Task: estimate the HSE06 result for ZnCd2Se3 (space group P3m1) (-1% uniaxial strain along [0001]).
Answer: mean transverse strain 0.301 %

Task: estimate the r2SCAN result for BaSr3Zn2 (space group P4mm) (-1% uniaxial strain along [001]).
Answer: mean transverse strain 0.170 %

Q: What does r2SCAN give for PdTe2 (space group P-3m1) (-2.25% uniaxial strain along [0001])?
A: The mean transverse strain is 0.470 %.

Q: What does r2SCAN give for Al2 Cu1 Ni1 Ru1 (space group No. 107) (under uniaxial strain of +1.2% in the [110] direction)?
A: The mean transverse strain is -0.307 %.

Q: What does r2SCAN give for Y2CN2O2 (space group P63/mmc) (+1.5% uniaxial strain along [0001])?
A: The mean transverse strain is -0.452 %.

Task: estimate the r2SCAN+D3(BJ) result for Pt2 S8 Se2 Sn3 (space group No. 156) (under uniaxial strain of -1.5% in the [11-20] direction).
Answer: mean transverse strain 0.503 %

Q: What does r2SCAN+D3(BJ) give for As4Se3 (tetraarsenic triselenide) (space group No. 166) (under uniaxial strain of -0.75% in the [1-100] direction)?
A: The mean transverse strain is 0.379 %.

Q: What does r2SCAN give for Ga2 In2 P1 Sb3 (space group No. 156) (under uniaxial strain of +1.6% in the [0001] direction)?
A: The mean transverse strain is -0.326 %.

Q: What does r2SCAN give for In7P2As2Sb3 (space group R3m) (-2.4% uniaxial strain along [0001])?
A: The mean transverse strain is 0.594 %.

Q: What does r2SCAN+D3(BJ) give for TiMo3S4Te4 (space group P3m1) (-1% uniaxial strain along [11-20])?
A: The mean transverse strain is 0.281 %.

Q: What does r2SCAN give for LiNbO3-type magnesium titanate (space group No. 161) (under uniaxial strain of -1% in the [0001] direction)?
A: The mean transverse strain is 0.221 %.

Q: What does r2SCAN give for Ni1 Pd2 Sc3 (space group No. 123) (under uniaxial strain of -2% in the [110] direction)?
A: The mean transverse strain is 0.678 %.